DFT results

formula	space group	system	theory	remark	result
molybdenum mononitride (MoN)	#62	S_i center, S pushes one N aside and takes its lattice position, S2 atmosphere at 1 bar, barring compound formation	PBEsol on rescaled r²SCAN geometries	not checked against measurements; the defect's cell may have distorted, which slightly raises its energy; the small cell strains the interstitial, raising its energy	base-10 logarithm of the solid solubility of sulfur at 100 °C in atoms per matrix atom -51.6; base-10 logarithm of the solid solubility of sulfur at 400 °C in atoms per matrix atom -31.0; base-10 logarithm of the solid solubility of sulfur at 800 °C in atoms per matrix atom -21.3
tantalum (Ta)	#136	S_i center, in equilibrium with S2 at 1 bar, compound phases excluded	r²SCAN	not checked against measurements; beyond the dilute limit, so only a formal value	base-10 logarithm of the solid solubility of sulfur at 100 °C in atoms per matrix atom 10.4; base-10 logarithm of the solid solubility of sulfur at 400 °C in atoms per matrix atom 3.2; base-10 logarithm of the solid solubility of sulfur at 800 °C in atoms per matrix atom 0.0
platinum dialuminide (PtAl2)	#225	S_i center, S pushes one Pt aside and takes its lattice position, S2 atmosphere at 1 bar, barring compound formation	RPBE on rescaled r²SCAN geometries	not checked against measurements; the lowest interstitial has a host atom off its site, which may take a high barrier to reach; in the undisturbed crystal it would dissolve less, bind to vacancies much more strongly and perhaps move faster; beyond the dilute limit, so only a formal value	base-10 logarithm of the solid solubility of sulfur at 100 °C in atoms per matrix atom 0.3; base-10 logarithm of the solid solubility of sulfur at 400 °C in atoms per matrix atom -1.6
Ti	P63/mmc	S trapped at a vacancy, vacancies in equilibrium, under 1 bar of S2, if no compound forms	PBEsol on rescaled r²SCAN geometries	not checked against measurements; beyond the dilute limit, so only a formal value	base-10 logarithm of the solid solubility of sulfur at 100 °C in atoms per matrix atom 25.7; base-10 logarithm of the solid solubility of sulfur at 400 °C in atoms per matrix atom 12.4; base-10 logarithm of the solid solubility of sulfur at 800 °C in atoms per matrix atom 6.3
cobalt (Co)	#194	S_i center, ferromagnetic state, in equilibrium with 1 bar H2S and 1 bar H2, in the absence of compound formation	PBEsol on rescaled RPBE geometries	not checked against measurements	base-10 logarithm of the solid solubility of sulfur at 100 °C in atoms per matrix atom -35.4; base-10 logarithm of the solid solubility of sulfur at 400 °C in atoms per matrix atom -20.6; base-10 logarithm of the solid solubility of sulfur at 800 °C in atoms per matrix atom -13.5
tungsten disilicide (WSi2)	#139	S_i center, p(H2S) = p(H2) = 1 bar, assuming no compound formation	PBEsol on rescaled r²SCAN geometries	not checked against measurements	base-10 logarithm of the solid solubility of sulfur at 100 °C in atoms per matrix atom -93.4; base-10 logarithm of the solid solubility of sulfur at 400 °C in atoms per matrix atom -53.1; base-10 logarithm of the solid solubility of sulfur at 800 °C in atoms per matrix atom -34.3